When In3Se in Imm2 is calculated with r2SCAN+rVV10, the reflectance (450 nm) is 62 %, the reflectance (550 nm) is 56 %, the reflectance (633 nm) is 56 % and the reflectance (650 nm) is 56 %. When Pt<sub>3</sub>BBi in C2/m is calculated with r²SCAN, the reflectance (450 nm) is 55 %, the reflectance (550 nm) is 59 %, the reflectance (633 nm) is 59 % and the reflectance (650 nm) is 59 %. We ran r²SCAN on intermetallic Pt<sub>9</sub>CuIn<sub>2</sub> in P4/mmm and found that its reflectance (450 nm) is 59 %, its reflectance (550 nm) is 66 %, its reflectance (633 nm) is 67 % and its reflectance (650 nm) is 67 %. We ran r²SCAN on yttrium hafnium niobium nitride (Y<sub>2</sub>HfNbN<sub>4</sub>) in P2/m and found that its reflectance (450 nm) is 23 %, its reflectance (550 nm) is 57 %, its reflectance (633 nm) is 68 % and its reflectance (650 nm) is 69 %. We ran r²SCAN on intermetallic Sc<sub>4</sub>Ru<sub>2</sub>PtSn in R-3m and found that its reflectance (450 nm) is 40 %, its reflectance (550 nm) is 39 %, its reflectance (633 nm) is 42 % and its reflectance (650 nm) is 44 %. When titanium niobium tin nitride (TiNbSnN) in P-6m2 is calculated with r²SCAN, the reflectance (450 nm) is 53 %, the reflectance (550 nm) is 47 %, the reflectance (633 nm) is 55 % and the reflectance (650 nm) is 57 %. When palladium gold antimonide (PdAuSb<sub>4</sub>) in P2<sub>1</sub>/c is calculated with r²SCAN, the reflectance (450 nm) is 64 %, the reflectance (550 nm) is 63 %, the reflectance (633 nm) is 62 % and the reflectance (650 nm) is 62 %. When TaVNiPt in Pmmm is calculated with r²SCAN, the reflectance (450 nm) is 52 %, the reflectance (550 nm) is 60 %, the reflectance (633 nm) is 64 % and the reflectance (650 nm) is 64 %. When intermetallic Rh<sub>3</sub>CuIn<sub>4</sub> in I4/mmm is calculated with r²SCAN, the reflectance (450 nm) is 40 %, the reflectance (550 nm) is 41 %, the reflectance (633 nm) is 48 % and the reflectance (650 nm) is 50 %. When intermetallic Ca<sub>3</sub>Au<sub>8</sub>Al<sub>3</sub> in C2/m is calculated with r²SCAN, the reflectance (450 nm) is 62 %, the reflectance (550 nm) is 67 %, the reflectance (633 nm) is 70 % and the reflectance (650 nm) is 70 %. We ran r²SCAN on strontium palladium zinc germanide (Sr<sub>2</sub>PdZn<sub>4</sub>Ge<sub>3</sub>) in P-4m2 and found that its reflectance (450 nm) is 58 %, its reflectance (550 nm) is 52 %, its reflectance (633 nm) is 49 % and its reflectance (650 nm) is 47 %. We ran r²SCAN on intermetallic MgPd<sub>8</sub>In<sub>2</sub> in C2/m and found that its reflectance (450 nm) is 54 %, its reflectance (550 nm) is 58 %, its reflectance (633 nm) is 61 % and its reflectance (650 nm) is 62 %. When Sc<sub>2</sub>CSb in R-3m is calculated with r²SCAN, the reflectance (450 nm) is 48 %, the reflectance (550 nm) is 50 %, the reflectance (633 nm) is 54 % and the reflectance (650 nm) is 55 %. When intermetallic NpRh<sub>3</sub>Zn<sub>2</sub> in P-3m1 is calculated with r²SCAN, the reflectance (450 nm) is 53 %, the reflectance (550 nm) is 55 %, the reflectance (633 nm) is 54 % and the reflectance (650 nm) is 54 %. When intermetallic In<sub>3</sub>Bi<sub>2</sub> in C2/c is calculated with r2SCAN+rVV10, the reflectance (450 nm) is 69 %, the reflectance (550 nm) is 68 %, the reflectance (633 nm) is 69 % and the reflectance (650 nm) is 69 %. When intermetallic Ba<sub>3</sub>Ag<sub>9</sub>In<sub>2</sub> in Immm is calculated with r²SCAN, the reflectance (450 nm) is 63 %, the reflectance (550 nm) is 63 %, the reflectance (633 nm) is 65 % and the reflectance (650 nm) is 66 %. When intermetallic NbCoNiZn in F-43m is calculated with r²SCAN, the reflectance (450 nm) is 52 %, the reflectance (550 nm) is 49 %, the reflectance (633 nm) is 61 % and the reflectance (650 nm) is 61 %. When B2 titanium nickelide is calculated with r²SCAN, the reflectance (450 nm) is 51 %, the reflectance (550 nm) is 39 %, the reflectance (633 nm) is 25 % and the reflectance (650 nm) is 24 %. When intermetallic NiAu<sub>6</sub>Zn in P4/mmm is calculated with r²SCAN, the reflectance (450 nm) is 52 %, the reflectance (550 nm) is 63 %, the reflectance (633 nm) is 71 % and the reflectance (650 nm) is 72 %. When intermetallic Ba<sub>2</sub>Mg<sub>6</sub>PdGa in R-3m is calculated with r²SCAN, the reflectance (450 nm) is 60 %, the reflectance (550 nm) is 65 %, the reflectance (633 nm) is 62 % and the reflectance (650 nm) is 61 %. When intermetallic CaLa<sub>2</sub>Rh<sub>4</sub>Sn<sub>3</sub> in P-4m2 is calculated with r²SCAN, the reflectance (450 nm) is 51 %, the reflectance (550 nm) is 53 %, the reflectance (633 nm) is 49 % and the reflectance (650 nm) is 48 %. We ran r²SCAN on copper telluride (Cu<sub>5</sub>Te<sub>6</sub>) in C2/m and found that its reflectance (450 nm) is 26 %, its reflectance (550 nm) is 70 %, its reflectance (633 nm) is 81 % and its reflectance (650 nm) is 83 %. When calcium palladium boride (CaPd<sub>12</sub>B<sub>4</sub>) in Im-3 is calculated with r²SCAN, the reflectance (450 nm) is 40 %, the reflectance (550 nm) is 55 %, the reflectance (633 nm) is 60 % and the reflectance (650 nm) is 59 %. When intermetallic CaCuZn in Pmma is calculated with r²SCAN, the reflectance (450 nm) is 64 %, the reflectance (550 nm) is 66 %, the reflectance (633 nm) is 66 % and the reflectance (650 nm) is 69 %. When intermetallic MgAgGa<sub>2</sub> in P4/mmm is calculated with r²SCAN, the reflectance (450 nm) is 78 %, the reflectance (550 nm) is 77 %, the reflectance (633 nm) is 74 % and the reflectance (650 nm) is 73 %. When intermetallic Sc<sub>2</sub>MgAg<sub>6</sub> in C2/m is calculated with r²SCAN, the reflectance (450 nm) is 48 %, the reflectance (550 nm) is 50 %, the reflectance (633 nm) is 53 % and the reflectance (650 nm) is 53 %. When gallium tin bismuth telluride (GaSnBiTe) in R3m is calculated with r2SCAN+rVV10, the reflectance (450 nm) is 46 %, the reflectance (550 nm) is 43 %, the reflectance (633 nm) is 43 % and the reflectance (650 nm) is 43 %. We ran r²SCAN on intermetallic La<sub>2</sub>RhPd<sub>3</sub>In<sub>2</sub> in P3m1 and found that its reflectance (450 nm) is 46 %, its reflectance (550 nm) is 43 %, its reflectance (633 nm) is 51 % and its reflectance (650 nm) is 54 %. When intermetallic TaVFe<sub>4</sub> in F-43m is calculated with r²SCAN, the reflectance (450 nm) is 56 %, the reflectance (550 nm) is 60 %, the reflectance (633 nm) is 63 % and the reflectance (650 nm) is 64 %. We ran r²SCAN on magnesium tin nitride (Mg<sub>3</sub>SnN) in Pm-3m and found that its reflectance (450 nm) is 32 %, its reflectance (550 nm) is 27 %, its reflectance (633 nm) is 20 % and its reflectance (650 nm) is 22 %. We ran r²SCAN on intermetallic Cu<sub>2</sub>HfGa in P6<sub>3</sub>/mmc and found that its reflectance (450 nm) is 51 %, its reflectance (550 nm) is 51 %, its reflectance (633 nm) is 49 % and its reflectance (650 nm) is 47 %. We ran r²SCAN on ErNi4P2 in P42/mnm and found that its reflectance (450 nm) is 40 %, its reflectance (550 nm) is 48 %, its reflectance (633 nm) is 53 % and its reflectance (650 nm) is 54 %.